Simulation summary

YNiRhSn [F-43m], recoil-free γ-ray resonance absorption by tin-119 | DFT-r2SCAN | δ(Sn) relative to CaSnO<sub>3</sub> or SnO<sub>2</sub>: 1.43 mm/s | quadrupole splitting ΔE<sub>Q</sub> of Sn: 0.00 mm/s | electric field gradient V<sub>zz</sub> at Sn: 0.02 ×10²¹ V/m² | Sn-site field-gradient asymmetry parameter: 0.00
LiAgSnCl<sub>4</sub> [Imma], recoil-free γ-ray resonance absorption by tin-119 | r²SCAN+rVV10 | δ(Sn) relative to CaSnO<sub>3</sub> or SnO<sub>2</sub>: 4.41 mm/s | quadrupole splitting ΔE<sub>Q</sub> of Sn: 0.22 mm/s | electric field gradient V<sub>zz</sub> at Sn: -2.59 ×10²¹ V/m² | Sn-site field-gradient asymmetry parameter: 0.17
AgSnO(PO4) [C2/c], 119Sn Mössbauer spectrum | DFT-r2SCAN | δ(Sn) relative to CaSnO<sub>3</sub> or SnO<sub>2</sub>: 0.02 mm/s | quadrupole splitting ΔE<sub>Q</sub> of Sn: 2.01 mm/s | electric field gradient V<sub>zz</sub> at Sn: -23.6 ×10²¹ V/m² | Sn-site field-gradient asymmetry parameter: 0.42
Na<sub>2</sub>Cr<sub>2</sub>SnSe<sub>6</sub> [C2/m], recoil-free γ-ray resonance absorption by tin-119 | DFT-r2SCAN | δ(Sn) relative to CaSnO<sub>3</sub> or SnO<sub>2</sub>: 1.50 mm/s | quadrupole splitting ΔE<sub>Q</sub> of Sn: 0.39 mm/s | electric field gradient V<sub>zz</sub> at Sn: -4.74 ×10²¹ V/m² | Sn-site field-gradient asymmetry parameter: 0.13
Mg<sub>6</sub>RhSn<sub>2</sub> [P-62m], recoil-free γ-ray resonance absorption by tin-119 | DFT-r2SCAN | δ(Sn) relative to CaSnO<sub>3</sub> or SnO<sub>2</sub>: 2.13 mm/s | quadrupole splitting ΔE<sub>Q</sub> of Sn: -1.82 mm/s | electric field gradient V<sub>zz</sub> at Sn: 21.9 ×10²¹ V/m² | Sn-site field-gradient asymmetry parameter: 0.00
Ti<sub>6</sub>ZnSn [Pm-3], recoil-free γ-ray resonance absorption by tin-119 | DFT-r2SCAN | δ(Sn) relative to CaSnO<sub>3</sub> or SnO<sub>2</sub>: 1.54 mm/s | quadrupole splitting ΔE<sub>Q</sub> of Sn: 0.04 mm/s | electric field gradient V<sub>zz</sub> at Sn: -0.46 ×10²¹ V/m² | Sn-site field-gradient asymmetry parameter: 0.71
RuRhSn<sub>4</sub> [I4/mcm], recoil-free γ-ray resonance absorption by tin-119 | DFT-r2SCAN | δ(Sn) relative to CaSnO<sub>3</sub> or SnO<sub>2</sub>: 1.93 mm/s | quadrupole splitting ΔE<sub>Q</sub> of Sn: 0.85 mm/s | electric field gradient V<sub>zz</sub> at Sn: -9.60 ×10²¹ V/m² | Sn-site field-gradient asymmetry parameter: 0.65
In<sub>2</sub>SnTe [I-42d], recoil-free γ-ray resonance absorption by tin-119 | r²SCAN+rVV10 | δ(Sn) relative to CaSnO<sub>3</sub> or SnO<sub>2</sub>: 1.94 mm/s | quadrupole splitting ΔE<sub>Q</sub> of Sn: 0.07 mm/s | electric field gradient V<sub>zz</sub> at Sn: -0.87 ×10²¹ V/m² | Sn-site field-gradient asymmetry parameter: 0.00